Simulation summary

HSE06 on r²SCAN geometries run on amorphous InGaZnO₄ (a-InGaZnO₄), In atom (bonded to 6 O; to 5 O without the defect; 3.93 Å from the defect) at interstitial H (charge -1; as H on metal; nearest metals Ga at 1.6 Å, In at 2.1 Å, In at 2.7 Å, Zn at 3.3 Å and In at 3.4 Å) (remark: such values missed their lab check, which had only other elements; a learned potential made the glass; usually not the lowest form at this charge; the sign means little, as η is near 1) finished: ¹¹⁵In quadrupolar coupling constant C_Q = -242 MHz
r²SCAN with semicore states run on amorphous In-Ga oxide (In:Ga = 3:1), In atom (bonded to 6 O at 2.10 to 2.44 Å), defect-free, quenched sample 4 (remark: such values missed their lab check, which had only other elements; a learned potential made the glass) finished: ¹¹⁵In quadrupolar coupling constant C_Q = -133 MHz
r2SCAN meta-GGA run on In-Ga-Zn oxide (amorphous, 2:2:1 metal atomic ratio), In atom (bonded to 5 O; 2.81 Å from the defect) at interstitial H (charge +1; as a hydroxyl; nearest metals In at 2.6 Å, In at 2.8 Å, In at 2.9 Å, In at 3.0 Å and Ga at 3.1 Å) (remark: such values missed their lab check, which had only other elements; a learned potential made the glass) finished: ¹¹⁵In quadrupolar coupling constant C_Q = 160 MHz, asymmetry parameter η of the electric field gradient tensor = 0.51
HSE06 on r²SCAN geometries run on In-Ga-Zn oxide (amorphous, 2:1:1 metal atomic ratio), In atom (bonded to 5 O and 1 H; to 5 O without the defect; 1.82 Å from the defect) at an O vacancy holding one H (charge +1; as H on metal; the missing O was bonded to 1 In, 1 Ga and 2 Zn; nearest metals In at 1.9 Å, Zn at 2.0 Å, Zn at 2.1 Å, Ga at 2.2 Å and Ga at 3.6 Å) (remark: such values missed their lab check, which had only other elements; a learned potential made the glass) finished: ¹¹⁵In quadrupolar coupling constant C_Q = -312 MHz
LAK on r²SCAN geometries run on In-Ga-Zn oxide (amorphous, 3:1:2 metal atomic ratio), In atom (bonded to 6 O; 2.68 Å from the defect) at interstitial H (charge +1; as a hydroxyl; nearest metals Zn at 2.3 Å, Zn at 2.5 Å, Zn at 2.5 Å, In at 2.6 Å and In at 2.7 Å) (remark: such values missed their lab check, which had only other elements; a learned potential made the glass) finished: ¹¹⁵In quadrupolar coupling constant C_Q = -105 MHz
LAK on r²SCAN geometries run on amorphous In2O3, In atom (bonded to 6 O at 2.11 to 2.31 Å) (the 3rd highest in coupling of 3 such), defect-free, quenched sample 3 (remark: such values missed their lab check, which had only other elements; a learned potential made the glass) finished: ¹¹⁵In quadrupolar coupling constant C_Q = -129 MHz
HSE06 on r²SCAN geometries run on amorphous In-Ga oxide (In:Ga = 1:1), In atom (bonded to 6 O at 2.09 to 2.28 Å), defect-free, quenched sample 4 (remark: such values missed their lab check, which had only other elements; a learned potential made the glass) finished: ¹¹⁵In quadrupolar coupling constant C_Q = 239 MHz